Calculated properties

1. cluster of 4 Co atoms on graphene, unreacted with the surface: PBEsol (remark: the same calculation in r2SCAN+rVV10 missed its lab check) energy of the heaped or upright form less the flat-lying form -1.00 eV
2. reaction 3 RhCp(CO)2(g) + 8 SiH3Cl(g) → Rh3Si4(s) + 3 CpH(g) + 4 SiCl2(g) + 6 CO(g) + 21/2 H2(g): optB88-vdW//rev-vdW-DF2 (remark: this method missed its lab check, putting depositions too far uphill) electronic reaction energy 4.06 eV, reaction free energy with each gas at 1 bar (200 °C) -4.08 eV, reaction free energy with each gas at 1 bar (300 °C) -5.62 eV, reaction free energy with each gas at 1 bar (400 °C) -7.17 eV
3. hydroxylated monoclinic HfO2(-111), with 2.3 terminal OH and 2.3 bridging OH per nm², C atom (in C2H3O2; bonded to 2 O and C) of reacted acetic acid (split into C2H3O2 (on Hf) and H (on O)), coverage 0.76 per nm²: r2SCAN+rVV10 (remark: other products may be lower) shortest bond length C-O 1.25 Å, longest bond length C-O 1.28 Å, bond length C-C 1.50 Å, height above the adsorbate-free surface's top heavy atom 0.8 Å
4. the gas-phase oxidative addition RhCl(PF3)2 + CH3CH2I → Rh(C2H5)ClI(PF3)2: r2SCAN-D4//ωB97X-D3(BJ) (remark: the same calculation in ωB97M-V missed its lab check on activation energies; backside and radical paths weren't searched) activation enthalpy at 298 K (from separated reactants, singlet path) -20.4 kJ/mol